Calculated properties

Formula; Space group; Case; Functional; Remark; Result
CuIrS2; R-3m; (11-20) surface, 14.3 Å film; r²SCAN; -; "average nearest-neighbor distance 2.189 Å; vertical distance between the film's topmost and bottommost nuclei 12.38 Å; min. internuclear distance 2.128 Å"
RaAg₂SiSe₄(001) surface; I222; 12.5 Å film; r²SCAN; -; "average nearest-neighbor distance 2.504 Å; vertical distance between the film's topmost and bottommost nuclei 11.16 Å; min. internuclear distance 2.282 Å"
Ir₂Co₅(001) surface; C2/m; 5.6 Å film; r²SCAN; -; "average nearest-neighbor distance 2.428 Å; vertical distance between the film's topmost and bottommost nuclei 4.451 Å; min. internuclear distance 2.364 Å"
NbNiB₂(001) surface; Pnma; 4.1 Å film; r²SCAN; -; "average nearest-neighbor distance 1.929 Å; vertical distance between the film's topmost and bottommost nuclei 2.717 Å; min. internuclear distance 1.711 Å"
SrAgZnSi₂(100) surface; I4̄m2; 6.4 Å film; r²SCAN; -; "average nearest-neighbor distance 2.606 Å; vertical distance between the film's topmost and bottommost nuclei 4.564 Å; min. internuclear distance 2.340 Å"
SnHgS₂(100) surface; P1̄; 7.5 Å film; r²SCAN; -; "average nearest-neighbor distance 2.477 Å; vertical distance between the film's topmost and bottommost nuclei 6.319 Å; min. internuclear distance 2.380 Å"
FeCoNi3; R3m; (11-20) surface, 7.4 Å film; PBEsol; -; "average nearest-neighbor distance 2.368 Å; vertical distance between the film's topmost and bottommost nuclei 6.119 Å; min. internuclear distance 2.322 Å"
TiVFeCo(110) surface; F4̄3m; 4.1 Å film; r²SCAN; doubtful; "average nearest-neighbor distance 2.388 Å; vertical distance between the film's topmost and bottommost nuclei 2.368 Å; min. internuclear distance 2.380 Å"
SbTeCl; P3m1; sheet, 3 layers; r2SCAN+D3(BJ); -; "average nearest-neighbor distance 2.908 Å; separation of the outermost nuclei along the surface normal 16.03 Å; avg. interlayer spacing 6.360 Å"
Y₂IrNi(110) surface; Fm3̄m; 11.9 Å film; r²SCAN; -; "average nearest-neighbor distance 2.847 Å; vertical distance between the film's topmost and bottommost nuclei 9.701 Å; min. internuclear distance 2.730 Å"
MgAs2O6; P-31m; (11-20) surface, 4.8 Å film; HSE06; -; "average nearest-neighbor distance 1.760 Å; vertical distance between the film's topmost and bottommost nuclei 4.179 Å; min. internuclear distance 1.664 Å"
YScZnIn(110) surface; F4̄3m; 7.5 Å film; r²SCAN; -; "average nearest-neighbor distance 3.030 Å; vertical distance between the film's topmost and bottommost nuclei 5.348 Å; min. internuclear distance 2.973 Å"